r²SCAN+rVV10 gives non-crystalline (Sn₀.₇₆Si₀.₂₄)O₂ (remark: a learned potential made the glass) an average Born effective charge of O of -1.93 e, an average Born effective charge of Si of 3.41 e and an average Born effective charge of Sn of 4.01 e.
r²SCAN+rVV10 predicts that non-crystalline Hf-Al-Mg-O (cation ratio Hf:Al:Mg = 66:23:11) (remark: a learned potential made the glass) has an average Born effective charge of Al of 3.02 e, an average Born effective charge of Hf of 4.82 e, an average Born effective charge of Mg of 2.16 e and an average Born effective charge of O of -2.32 e.
r²SCAN+rVV10 gives non-crystalline Al-Hf-O (cation ratio Al:Hf = 52:48) (remark: a learned potential made the glass) an average Born effective charge of Al of 2.94 e, an average Born effective charge of Hf of 4.77 e and an average Born effective charge of O of -2.20 e.
r²SCAN+rVV10 gives non-crystalline (La₀.₇₂Al₀.₂₈)₂O₃ (remark: a learned potential made the glass) an average Born effective charge of Al of 2.64 e, an average Born effective charge of La of 4.00 e and an average Born effective charge of O of -2.42 e.
r²SCAN+rVV10 predicts that non-crystalline B₀.₈₈₂N₀.₁₁₈:H (24 at.% H, density 1.426 g/cm³) (remark: a learned potential made the glass) has an average Born effective charge of B of 0.32 e, an average Born effective charge of H of -0.13 e and an average Born effective charge of N of -1.97 e.
r²SCAN+rVV10 predicts that non-crystalline Ta-Al-O (cation ratio Ta:Al = 75:25) (remark: a learned potential made the glass) has an average Born effective charge of Al of 3.27 e, an average Born effective charge of O of -2.29 e and an average Born effective charge of Ta of 5.79 e.
r²SCAN+rVV10 predicts that non-crystalline Al₃NO₃ (remark: a learned potential made the glass) has an average Born effective charge of Al of 2.70 e, an average Born effective charge of N of -2.23 e and an average Born effective charge of O of -1.96 e.
r²SCAN+rVV10 gives non-crystalline Sn-Ge-W-Al-O (cation ratio Sn:Ge:W:Al = 50:28:17:5) (remark: a learned potential made the glass) an average Born effective charge of Al of 3.24 e, an average Born effective charge of Ge of 3.56 e, an average Born effective charge of O of -1.95 e, an average Born effective charge of Sn of 4.22 e and an average Born effective charge of W of 5.23 e.
r²SCAN+rVV10 predicts that amorphous In53Sn34Ga13 oxide (remark: a learned potential made the glass) has an average Born effective charge of Ga of 2.98 e, an average Born effective charge of In of 3.31 e, an average Born effective charge of O of -2.10 e and an average Born effective charge of Sn of 4.03 e.
r²SCAN+rVV10 predicts that non-crystalline (Si₀.₅Te₀.₅)O₂ (remark: a learned potential made the glass) has an average Born effective charge of O of -1.92 e, an average Born effective charge of Si of 3.57 e and an average Born effective charge of Te of 4.07 e.
r²SCAN+rVV10 gives non-crystalline Ta-Hf-Zr-O (cation ratio Ta:Hf:Zr = 71:17:12) (remark: a learned potential made the glass) an average Born effective charge of Hf of 5.18 e, an average Born effective charge of O of -2.49 e, an average Born effective charge of Ta of 6.10 e and an average Born effective charge of Zr of 5.51 e.
r²SCAN+rVV10 predicts that non-crystalline Si₃₆.₁O₄₇.₃N₁₆.₆ (remark: a learned potential made the glass; the cells have voids) has an average Born effective charge of N of -2.01 e, an average Born effective charge of O of -1.71 e and an average Born effective charge of Si of 3.17 e.
r²SCAN+rVV10 predicts that amorphous Ge28Sb17Se55 (remark: a learned potential made the glass) has an average Born effective charge of Ge of 2.19 e, an average Born effective charge of Sb of 2.45 e and an average Born effective charge of Se of -1.88 e.
r²SCAN+rVV10 predicts that non-crystalline Si-Li-Y-O (cation ratio Si:Li:Y = 56:29:15) (remark: a learned potential made the glass) has an average Born effective charge of Li of 1.07 e, an average Born effective charge of O of -1.76 e, an average Born effective charge of Si of 3.16 e and an average Born effective charge of Y of 3.58 e.
r²SCAN+rVV10 gives non-crystalline Sn-Ga-Zn-O (cation ratio Sn:Ga:Zn = 63:27:10) (remark: a learned potential made the glass) an average Born effective charge of Ga of 3.05 e, an average Born effective charge of O of -2.04 e, an average Born effective charge of Sn of 4.06 e and an average Born effective charge of Zn of 2.27 e.
r²SCAN+rVV10 gives non-crystalline Hf-Al-Ta-O (cation ratio Hf:Al:Ta = 50:37:13) (remark: a learned potential made the glass) an average Born effective charge of Al of 3.07 e, an average Born effective charge of Hf of 4.90 e, an average Born effective charge of O of -2.29 e and an average Born effective charge of Ta of 5.62 e.